DFT results

## AlGa$_3$As$_4$ [No. 6], strained +3% in shear between [001] and [100]
DFT (LDA) results
conduction-band effective mass: 0.06 m₀